First-principles data

When La6Co2Pd in P-31c, trigonal is calculated with r2SCAN meta-GGA, the DOS near EF (about ±0.4 eV) is 1.014 states/eV per atom and the configurational energy relative to the ordered P-31m structure containing 67% unlike pairs is -1.066 meV atom⁻¹.
We ran r2SCAN meta-GGA on Nb3Si5C8 in P3m1, trigonal and found that its DOS near EF (about ±0.4 eV) is 0.326 states/eV per atom.
When InSb4Te7 in P-3m1 (+0.8% biaxial strain in the (0001) plane) is calculated with r2SCAN+D3(BJ), the DOS near EF (about ±0.4 eV) is 0.240 states/eV per atom, the energy difference ΔE with respect to the unstrained lattice is 0.992 meV atom⁻¹ and the average in-plane stress (tensile positive) is 0.538 GPa.
We ran DFT (PBEsol) on Ti2CrIr2CuGa2 in Fmm2, orthorhombic and found that its DOS near EF (about ±0.4 eV) is 0.621 states/eV per atom, its spin polarisation in the vicinity of the Fermi level is -34.34 %, its largest single-site spin moment (m_max) is 0.881 μ_B and its configurational energy relative to the ordered P-4m2 structure containing 100% unlike pairs is 71.18 meV atom⁻¹.